Simulation summary

Calculations on CoNi2SO6 [R3] with AM05+U yield an electron effective mass of 0.47 mₑ. With DFT (PBEsol), we obtain for high quartz (SiO2) (+1.5% biaxial strain parallel to (10-10)) an electron effective mass of 0.52 mₑ. In the lab, SiO2 (amorphous) shows an electron mass of 0.5 m_e (film, tunnelling effective mass, thermally grown thin oxide, Fowler-Nordheim tunnelling). Calculations on Li3Ag2F5 [Immm] (+0.8% biaxial strain in the (001) plane) with DFT (PBEsol) yield an electron effective mass of 0.89 mₑ. Calculations on GeHf3O8 [Pmmm] with DFT (PBE) yield an electron effective mass of 0.33 mₑ. Calculations on InGa3Al2N6 [Cm] (+2% uniaxial strain along [010]) with RPBE yield an electron effective mass of 0.20 mₑ. With DFT (PBEsol), we obtain for tetragonal Sr2MgWO6 (+1.6% axial strain along [001] at fixed cross-section) an electron effective mass of 1.19 mₑ. Calculations on Ag3AsSe3 [R3c] (+2.25% biaxial strain parallel to (0001)) with mBJ yield an electron effective mass of 0.25 mₑ. With DFT (PBE), we obtain for PbSi4C5 [R3m] (+1.2% biaxial strain parallel to (0001)) (remark: doubtful: the gap is so narrow that the bands may be inverted) an electron effective mass of 0.31 mₑ. With optB88-vdW, we obtain for Sr2HfSnO6 [C2/m] (under 4.5 GPa pressure) (remark: doubtful) an electron effective mass of 0.50 mₑ. Calculations on ordered CuIn0.5Ga0.5O2 [C2/m] with DFT (PBEsol) yield an electron effective mass of 0.46 mₑ. Calculations on CdSSe4 [Pmn21] (+1.6% uniaxial strain along [100], other dimensions held) with PBE+D3(BJ) (remark: doubtful) yield an electron effective mass of 0.97 mₑ. With DFT (PBEsol), we obtain for ordered MgGe0.5Si0.5N2 [Pc] (uniaxial strain ∥ [100]: -0.8%) an electron effective mass of 0.30 mₑ. Calculations on InScO3 [R32] with DFT (PBE) yield an electron effective mass of 0.35 mₑ. With DFT (PBEsol), we obtain for Zr2N2O [P1] (uniaxial strain ∥ [001]: -1.5%) an electron effective mass of 0.90 mₑ. Calculations on AlGa4As5 [I-4] with DFT (PBEsol) yield an electron effective mass of 0.04 mₑ. With DFT (PBEsol), we obtain for ordered In1.5Al0.5O3 [R3] an electron effective mass of 0.21 mₑ. Calculations on ordered Sn0.5Si0.5O2 [F-43m] (under 1.5 GPa pressure) with RPBE yield an electron effective mass of 0.49 mₑ. Calculations on NaAgCl2 [P-3m1] (-0.75% biaxial strain parallel to (0001)) with DFT (PBEsol) yield an electron effective mass of 0.39 mₑ. Calculations on ordered Sn0.2Si0.8C [I-4] with DFT (PBEsol) (remark: doubtful) yield an electron effective mass of 0.31 mₑ. Calculations on Sc3Al2InN6 [C2/m] with DFT-LDA yield an electron effective mass of 0.25 mₑ. With PBE+D3(BJ), we obtain for WMo3S6Se2 [Pm] (remark: doubtful) an electron effective mass of 0.66 mₑ. Calculations on a sheet of NbMo2ReS8 (ε_biax = +3% in plane) with DFT (PBE) yield an electron effective mass of 0.86 mₑ. Calculations on Ge2NCl [Pmn21] with rev-vdW-DF2 yield an electron effective mass of 0.42 mₑ. Calculations on CuSbC2O6 [R-3] with PBE+U+D3 (remark: doubtful) yield an electron effective mass of 1.59 mₑ.